gaseous Zn(OAc)2⁻ (doublet, anion of: bis(acetato)zinc) was studied in ωB97X-D3(BJ), where its Hirshfeld charge on the Zn atom equals 0.17 e, its least positive Hirshfeld charge on one acetato ligand equals -0.59 e, its most positive Hirshfeld charge on one acetato ligand equals -0.58 e, its Hirshfeld spin population on the Zn atom equals 0.82 and its Hirshfeld spin population on each acetato ligand equals 0.09.

CH2NH* on Si-terminated t-MoSi2(112) was studied in rev-vdW-DF2, where its shortest bond from adsorbate C to surface Si equals 1.93 Å, its shortest bond from adsorbate N to surface Si equals 1.75 Å, its C-H bond length within the adsorbate equals 1.10 Å, its C-N bond length within the adsorbate equals 1.47 Å and its N-H bond length within the adsorbate equals 1.02 Å.

Within PBEsol, a single Co adatom on one layer of pseudomorphic Pd on Ru(0001) (remark: not checked against measurements; the added element's arrangement is assumed) is found to have a hopping diffusion barrier in the easiest direction of 0.093 eV.

Within r2SCAN-D4//PBE0-D3(BJ), the gas-phase reaction Zr(nBu)(NMe2)3 → ZrH(NMe2)3 + C4H8 (C4H8: 1-butene) (remark: not checked against measurements) is found to have a reaction enthalpy at 298 K of 111.9 kJ/mol.

An O atom (bonded to 3 In and 1 Zn; 3.51 Å from the defect) at interstitial H (charge -1; as a hydroxyl; nearest metals Zn at 2.4 Å, Zn at 2.5 Å, In at 2.6 Å, In at 2.6 Å and In at 2.8 Å) in a-InZnO (In:Zn = 1:2) was studied in r2SCAN (remark: such values missed their lab check; a learned potential made the glass; it may ionize in a larger cell; metals trap two of the electrons, and in HSE06 such forms are almost never as stable as charge +1; includes a lasting rearrangement of the glass), where its quadrupole coupling C_Q of ¹⁷O equals 2.20 MHz and its field-gradient asymmetry η equals 0.60.

The reaction [C2H3O2]* + HfCp2Cl2 → Cl* + [C2H3O2]Hf(C5H5)2Cl* (HfCp2Cl2 = dichlorobis(cyclopentadienyl)hafnium) at a full inhibitor layer of acetic acid (bound by AcOH + OH* → C2H3O2* + H2O; 6.7 per nm²) on amorphous HfO2 with 6.7 OH per nm² (1.19 nm² cell, gas at 10 Pa) was studied in transition-state theory on ωB97M-V//r2SCAN+rVV10 (remark: not checked against measurements; a higher saddle may lie on the way; an unconfirmed saddle; in the adsorbed product the ligand only bridges to the surface; one patch of a glass that a learned potential made; the product can fall back, so it assumes a further step that takes 1 s; with estimated vibrations), where its log10 of the net rate per site in s⁻¹, ignoring competing reactions (150 °C) equals -16.5, its log10 of the net rate per site in s⁻¹, ignoring competing reactions (250 °C) equals -16.3 and its log10 of the net rate per site in s⁻¹, ignoring competing reactions (350 °C) equals -16.1.

A freestanding 0.65-nm-thick (0001)-oriented thin film of hexagonal Os (P6_3/mmc) (3-layer slab) was studied in PBEsol on rescaled r2SCAN geometries, where its density of states at the Fermi level equals 0.785 states/(eV atom).

Within r2SCAN on r2SCAN+rVV10 geometries, a slab model of the monoclinic Hf0.5Zr0.5O2 (100) surface (P21/c, free-standing, 6 cation layers) (alternating planes of hafnium and zirconium, uptake of 4 H2O per 27 Å² cell on each face) (remark: not checked against measurements; some molecules are loosely bound and turn easily; sensitive to the arrangement of H) is found to have a magnitude of the difference between its faces' vacuum levels of 0.09 eV.

Within binary-encounter-Bethe (BEB) theory on Hartree-Fock orbitals with an ωB97M-V threshold, gaseous Mg(OEt)2 (name: diethoxomagnesium) (remark: not checked against measurements) is found to have an electron-impact ionization rate coefficient (Maxwellian electrons, kT = 2 eV) of 4.1e-16 m³/s, an electron-impact ionization rate coefficient (Maxwellian electrons, kT = 3 eV) of 3.2e-15 m³/s, an electron-impact ionization rate coefficient (Maxwellian electrons, kT = 5 eV) of 2.1e-14 m³/s and an electron-impact ionization rate coefficient (Maxwellian electrons, kT = 10 eV) of 1.1e-13 m³/s.

Within ωB97M-V//ωB97X-D3(BJ), dissociative electron capture by gaseous RuF2Cl to give RuF2 + Cl⁻ (remark: not checked against measurements) is found to have a thermochemical threshold energy at 0 K of -1.16 eV.

the gas-phase dissociation Nb(NMe2)3⁺ → Nb(NMe2)2⁺ + NMe2 was studied in ωB97M-V//ωB97X-D3(BJ) (remark: not checked against measurements), where its dissociation energy at 0 K equals 3.91 eV.

Within HSE06, wurtzite AlN alloyed with Y at 41.7% of the cation sites (zero pressure, one Al28Y20N48 SQS, single-domain state) (remark: not checked against measurements) is found to have a piezoelectric constant e33 of 2.35 C/m², a piezoelectric constant e31 of -0.77 C/m², a piezoelectric constant e15 of -0.37 C/m² and a piezoelectric constant e31,f of a clamped film of -2.26 C/m².

the gas-phase reaction Li(OMe) → Li + OMe was studied in a collision-limit estimate on PBE0-D3(BJ) (remark: not checked against measurements), where its log10 of an upper bound on the high-pressure rate constant in s⁻¹ (200 °C) equals -21.6, its log10 of an upper bound on the high-pressure rate constant in s⁻¹ (300 °C) equals -15.0 and its log10 of an upper bound on the high-pressure rate constant in s⁻¹ (400 °C) equals -10.3.

Within transition-state theory on rev-vdW-DF2//r2SCAN+rVV10, the reaction O-H* + Ru(dmpd)2 → O-Ru(dmpd)* + Hdmpd (Ru(dmpd)2 = bis(2,4-dimethylpentadienyl)ruthenium) at a full inhibitor layer of bis(dimethylamino)dimethylsilane (bound by SiMe2(NMe2)2 + H* → SiC4H12N* + C2H7N; 2.1 per nm²), less one molecule per cell, on amorphous SiO2 with 4.1 OH per nm² (1.45 nm² cell, gas at 10 Pa) (remark: not checked against measurements; one patch of a glass that a learned potential made; the reference layer relaxed to a lower form; the slab has a lower form; with estimated vibrations) is found to have a Arrhenius activation energy of the reaction from the adsorbed state (250 °C) of 1.34 eV, a log10 of the rate constant of the reaction from the adsorbed state in s⁻¹ (250 °C) of 0.8, a log10 of the reverse rate constant in s⁻¹ (250 °C) of 4.6, a Arrhenius activation energy of desorption of the gaseous product (250 °C) of 1.26 eV, a log10 of the rate constant of desorption of the gaseous product in s⁻¹ (250 °C) of 7.5 and a log10 of the reaction probability per collision (250 °C) of -12.3.

L12 Ga3Lu (at the r2SCAN equilibrium geometry) was studied in LAK + Boltzmann transport with a constant mean free path (remark: the same calculation in r2SCAN missed its lab check), where its ordinary weak-field Hall coefficient at 295 K (negative if electron-like) equals -0.726 ×10⁻¹⁰ m³/C.

Within r2SCAN+rVV10, HfO2 (polar orthorhombic, No. 29) doped with Gd on 3.12% of cation sites and F on 1.56% of anion sites (0 GPa, Hf31GdO63F quasirandom supercell, single configuration, single domain, 1-axis on the long axis, 3-axis on the polarization vector as defined from cubic fluorite) (remark: not checked against measurements) is found to have an elastic constant C44 of 97 GPa, an elastic constant C55 of 96 GPa and an elastic constant C66 of 137 GPa.

the reactant complex of the gas-phase reaction HfCp2Cl2 + SiF(OH)(OSiH3)2 → Hf(OSiF(OSiH3)2)Cp2Cl + HCl (singlet; second reactant: a molecular model of a silanol beside a fluoride; surface modeled: silica) was studied in ωB97X-D3(BJ), where its Hf-Cl distance (bond that the reaction breaks) equals 2.45 Å, its Hf-Cl Mayer bond order (bond that the reaction breaks) equals 0.86, its H-O distance (bond that the reaction breaks) equals 0.97 Å, its H-O Mayer bond order (bond that the reaction breaks) equals 0.89, its Hf-O distance (bond that the reaction forms) equals 4.40 Å and its Hf-O Mayer bond order (bond that the reaction forms) equals 0.00.

Within r2SCAN, Zr–vacancy pair on the Al sublattice in cubic Al3Zr (Pm-3m) (remark: not checked against measurements) is found to have a migration volume of 2.8 Å³, a Vineyard attempt frequency of 3.8 THz and a magnitude of the saddle's imaginary frequency of 4.2 THz.

An O atom (neighbours Zn at 1.98 Å (which has 4 O), In at 2.08 Å (5 O), In at 2.13 Å (5 O), In at 2.54 Å (4 O); 3.09 Å from the defect) at an O vacancy (charge 0; the missing O was bonded to 3 In; nearest metals In at 1.9 Å, In at 2.0 Å, In at 2.1 Å, Zn at 2.9 Å and Ga at 3.4 Å) in melt-quenched amorphous InGaZnO4 (quench rate 3 K/ps) was studied in LAK ΔSCF on r2SCAN geometries (remark: not checked against measurements; a learned potential made the glass), where its core-level O 1s binding-energy shift (relative to its element's mean in the defect-free film) equals -0.42 eV.

Erbium incorporated on the aluminum sublattice in wurtzite AlN (P6_3mc) (electrically neutral) was studied in PBEsol, where its on-site force constant of Er (softest direction) equals 20.5 eV/Å², its on-site force constant of Er (intermediate direction) equals 25.6 eV/Å² and its on-site force constant of Er (stiffest direction) equals 25.6 eV/Å².

Zirconium incorporated on the yttrium sublattice in YAG (Al5O12Y3) was studied in G₀W₀@r2SCAN + r2SCAN relaxation energies (remark: less sure for a partly filled d or f shell; the host's gap may be too narrow; not converged with the cell's size; not checked against measurements), where its transition level above valence band (+1/0) equals 5.54 eV.

Within r2SCAN ΔSCF on r2SCAN+rVV10 geometries, an O atom (in C2H4O2; bonded to H and C) of reacted acetic acid (inserted into a surface Si-Si bond) on Si(100)(2×1) with 0.5 ML OH and 0.5 ML H paired on each dimer, with OH confined to one side of the row (adsorption density 0.85 nm⁻²) (remark: other products may be lower) is found to have a core-level O 1s binding energy (from the vacuum level of the adsorbate-free surface, calibrated to one measured line) of 537.39 eV.

Within r2SCAN+rVV10, atomic O adsorbed on GaN(0001), with three F for every four top Ga atoms (coverage 0.95 per nm²) (remark: the slab has an unscreened polarization field; a bond of the surface opens) is found to have a shortest bond from adsorbate O to surface Ga of 1.84 Å and a shortest bond from adsorbate O to surface N of 1.53 Å.

Within PBE0-D3(BJ)//ωB97X-D3(BJ), gaseous MoOClI (name: chloroiodooxomolybdenum) (remark: not checked against measurements) is found to have a vertical ionization energy of 9.03 eV, an adiabatic ionization energy of 8.88 eV and an adiabatic electron affinity of 2.08 eV.